Computed values

Crystal & Space group & Case & Theory & Remark & Result \\
\hline
gas-phase reaction BCl2(NHMe) → BHCl2 + HN=CH2 & - & - & r2SCAN-D4//PBE0-D3(BJ) & not checked against measurements & enthalpy change of the reaction at 298 K 249.5 kJ mol⁻¹ \\
Al–Ce co-doped polar o-phase HfO2 (Pca2_1) with Al on 6.25% and Ce on 3.12% of cation sites, compensated by vacancies on 1.56% of O sites & - & zero stress, single Hf29Al2CeO63 SQS, single domain, axis 1 ∥ long axis, axis 3 ∥ P (fluorite reference) & DFT-LDA & not checked against measurements & stiffness coefficient C11 377 GPa; stiffness coefficient C22 397 GPa; stiffness coefficient C33 383 GPa; stiffness coefficient C23 136 GPa; stiffness coefficient C13 127 GPa; stiffness coefficient C12 157 GPa \\
C2H5(a) → CH3CH(a) + H(a) on the Ru(10-11) facet & - & - & RPBE//rev-vdW-DF2 & not checked against measurements & surface reaction energy ΔE, each adsorbate in its own cell -0.50 eV \\
am-InGaZnO4 & - & H atom (neighbours Zn at 1.67 Å (which has 3 O), Zn at 1.68 Å (3 O); nearest O at 2.61 and 2.72 Å) at interstitial H (charge -1; as H on metal; nearest metals Zn at 1.7 Å, Zn at 1.7 Å, In at 2.6 Å, Ga at 3.3 Å and Zn at 3.3 Å) & HSE06 on r2SCAN geometries & such values missed their lab check, which had only other elements; a learned potential made the glass; usually not the lowest form at this charge & quadrupolar coupling C_Q(²H) 0.072 MHz; EFG asymmetry parameter η 0.23 \\
O at the Σ11 (113)[1-10] symmetric tilt grain boundary in bcc Mo & - & 1.01 solute atoms per nm² & GGA-PBEsol & the same calculation in r2SCAN missed its lab check & E_seg at the most stable site (reference: most stable site in bulk Mo, negative = bound) -2.40 eV \\
alpha-quartz silica & P3_221 & germanium-boron pair (GeSi–BSi), charge +1, spin 1, about C1 symmetry, nucleus: O with 1 B at 1.43 Å and 1 Ge at 1.79 Å, 2.49 Å from the atom with the most spin & HSE06 hybrid DFT & HSE06, which gave the structure, may spread the hole too far & integrated p spin density inside the atomic PAW sphere 0.368 electrons \\
freestanding (011)-oriented HfO2 thin film 8 cation layers thick, cut from the ferroelectric orthorhombic Pca2_1 phase & - & polar direction c, 3 O → 2 N exchanges at a density of 1 per 37 Å² on each side & HSE06 on r2SCAN+rVV10 geometries & not checked against measurements & polymorph energy of the bulk from which the slab was cut, measured from the monoclinic (P21/c) bulk 72.4 meV per cation; vacuum level offset ΔE_vac (positive polar face minus negative polar face) -1.25 eV \\
single Li atom on free-standing ML h-BN with an B-rich 5-7 tilt grain boundary (B-B bonds, misorientation 21.8°) & - & as-landed position, atom supplied from below & r2SCAN+rVV10 & - & QB(Li) 0.90 e; local magnetic moment on the Li atom from Hirshfeld partitioning 0.07 μB; net spin magnetization 1 μB; shortest Li-B distance 2.18 angstrom; shortest Li-N distance 2.20 angstrom \\
amorphous Al2O3 with a surface F density of 7.2 nm⁻² & - & reaction SiMe3(NMe2) → SiMe3* + NMe2* (SiMe3(NMe2) = (dimethylamino)trimethylsilane), 1.11 nm² of surface per supercell & HSE06-D3(BJ)//r2SCAN+rVV10 & not checked against measurements; a product has no bond to the surface, and might desorb; one patch of a glass that a learned potential made; the slab has a lower form & final-state energy with products adsorbed, relative to reactants at infinite separation -0.94 eV \\
aqueous-phase attack of the HF2⁻ ion that cleaves the Si–N bond of Si(NH2)2F-NHSiH3 (a cluster representing silicon nitride) & - & 3 added explicit waters, c(etchant) = 1 mol/L, along the associative path & ωB97M-V/C-PCM//B3LYP-D4 & this method missed its lab check; probably overstates the barrier, as another protonated group would leave first; another path, with a much lower barrier, may be taken instead; ωB97M-V's Si-N barriers are far below those from measured etch rates & ΔG‡ at 25 °C (maximum rise in G from the reactants or any prior minimum) 53.1 kJ mol⁻¹; log10 of the Eyring rate constant per bond (s⁻¹) at 25 °C and 1 M etchant 3.5 \\
gaseous Mo(SiClF2)Cl3 & - & - & PW6B95-D3(BJ)//ωB97X-D3(BJ) & the singlet is spin-contaminated, so the true gap may be twice this & singlet–triplet gap (ES − ET) 32.4 kJ mol⁻¹ \\
gas-phase formation of a rearranged O2CH⁺ ion via e⁻ + Ga(O2CH)3 → Ga(O2CH)2 + O2CH⁺ + 2e⁻ & - & - & B2GP-PLYP-D3(BJ)//ωB97X-D3(BJ) & not checked against measurements & thermochemical threshold Eth(0 K) 12.14 eV \\
otherwise hydrogen-covered silicon (001)-(2×1) surface & - & reaction AsH2* + H* → AsH* + H2(g) (elimination from an adsorbed fragment; the group's H leaves with the other site's H) at neighbouring atoms of two dimers in one row (Si-AsH2 and Si-H), slab model with a 2.36 nm² lateral cell & r2SCAN+rVV10 & not checked against measurements; a spin crossing wasn't calculated; its electronic state is in doubt; the path's product lies well above the lowest; the saddle may be that of another motion & reverse activation energy from the adsorbed products 0.04 eV \\
Ir(C2H5)(CO)3(a) → Ir(C2H4)(CO)3(a) + H(a) on the Ir(111) facet & - & - & r2SCAN+rVV10//rev-vdW-DF2 & the same calculation in rev-vdW-DF2 missed its lab check; a ligand is bound by another atom than usual; only an estimate, as no saddle converged; further bonds break past the saddle & barrier height from the adsorbed reactant to the transition state 0.35 eV \\
a 5-atom W cluster on bare β-Mo2N(001) & - & lowest form found, unreacted with the surface & RPBE & the same calculation in r2SCAN+rVV10 missed its lab check; rests on an intact structure that is metastable against reacting with the surface & binding energy per atom relative to isolated adatoms (positive = bound) 1.08 eV; adatom detachment energy (one atom, final state an isolated adatom) 1.53 eV; formation energy per atom with respect to bulk metal 1.87 eV; per-atom atomization energy of the supported cluster, to free atoms and the bare surface 5.79 eV; energy required to break up into separate 3- and 2-atom clusters on the surface 2.78 eV \\
hydrolytic cleavage of the silicon–oxygen bond of the SiO2 model compound SiF3-OSi(OH)3 facilitated by aqueous H2SO4 & - & associative mechanism, not the lowest pathway located, 3 additional explicit waters, preformed etchant complex at 1 mol/L & ωB97M-V/C-PCM//B3LYP-D4 & this method missed its lab check; rough, as a constrained structure stands in for a saddle; the vibrations don't confirm a saddle & ΔG‡ at 25 °C (maximum rise in G from the reactants or any prior minimum) 61.2 kJ mol⁻¹ \\
a 5-atom Cu cluster on monolayer 1T-HfS2 & - & lowest form found, unreacted with the surface & rev-vdW-DF2 & the same calculation in r2SCAN+rVV10 missed its lab check & binding energy per atom relative to isolated adatoms (positive = bound) -0.18 eV; adatom detachment energy (one atom, final state an isolated adatom) -0.21 eV; formation energy per atom with respect to bulk metal 1.20 eV; per-atom atomization energy of the supported cluster, to free atoms and the bare surface 2.40 eV; energy required to break up into separate 3- and 2-atom clusters on the surface 0.47 eV \\
the reaction AlH3* + RhCl3* → AlH3Cl* + RhCl2* on Al/Rh-terminated RhAl(110) & - & - & harmonic transition-state theory on rev-vdW-DF2 & this method missed its lab check on barriers; no saddle, as the path falls straight to the products & log10 of the forward reaction rate per site in s⁻¹ at unit coverages and 200 °C 13.0; log10 of the forward reaction rate per site in s⁻¹ at unit coverages and 300 °C 13.1; log10 of the forward reaction rate per site in s⁻¹ at unit coverages and 400 °C 13.1; log10(k_rev/s⁻¹) at 300 °C, per site at unit coverages 4.1 \\
reaction 2 Ni(CH2CHCH2)2(g) + SiH3CH3(g) → Ni2Si(s) + 7/2 CH3CHCH2(g) + 1/2 CH2CCH2(g) + CH3(g) & - & - & rev-vdW-DF2 & this method missed its lab check, putting depositions too far uphill & ΔE_elec of reaction -1.97 eV; free energy change of the reaction at 200 °C, 1 bar of each gas -3.55 eV; free energy change of the reaction at 300 °C, 1 bar of each gas -3.90 eV; free energy change of the reaction at 400 °C, 1 bar of each gas -4.24 eV \\
YPb3 & Pm-3m & r2SCAN structure & GGA-PBEsol & - & mean Fermi velocity vF 9.29 ×10⁵ m/s \\
molybdenum phosphide (MoP) & P-6m2 & suspended (11-20)-oriented film, 1.78 nm in thickness,, number of atomic layers N = 11 & RPBE on rescaled r2SCAN geometries & this method missed its lab check on elements' work functions & Φ 4.44 eV \\
initially bare TiN(100), then modified (N replaced by 3 Cl: 1.4 per nm²) & - & recoil ejection of Cl from the surface, 4.784 eV Cl recoil perpendicular to and away from the surface, site 0.95 Å below the outermost atom, 4 Cl–Ti surface bonds, cell area 0.71 nm², 0 K, one run & r2SCAN molecular dynamics & the fragment may still share charge with the slab where its flight was stopped & net potential-energy increase ΔEp after 10.17 fs 0.43 eV; net potential-energy increase ΔEp after 21.81 fs 1.33 eV; net potential-energy increase ΔEp after 35.2 fs 2.23 eV; net potential-energy increase ΔEp after 48.24 fs 2.87 eV; net potential-energy increase ΔEp after 65.08 fs 3.39 eV; net potential-energy increase ΔEp after 87.53 fs 3.70 eV \\
gaseous isopropanol (iPrOH) & - & O atom (bonded to H and C), isolated molecule & r2SCAN ΔSCF on r2SCAN+rVV10 geometries & - & O 1s core ionization energy (vacuum-level reference, calibrated using one measured peak) 538.50 eV; ΔBE(O 1s) vs. gas-phase H2O (reference O bonded to 2 H) -1.40 eV; O 1s initial-state shift vs. O bound to 2 H in H2O(g) -0.25 eV; O 1s BE shift due to final-state effects, referenced to O with 2 bonded H neighbors in H2O vapor -1.15 eV \\
otherwise clean Ge(001)-2×1 with one C atom at the other end of the first atom's dimer & - & reaction Cl* + H* → HCl(g) (recombinative desorption) at neighbouring atoms of two dimers in one row (Ge-Cl and Ge-H), slab model with a 2.56 nm² lateral cell & rev-vdW-DF2//r2SCAN+rVV10 & not checked against measurements & energy needed to release the adsorbed product into the gas phase 0.09 eV \\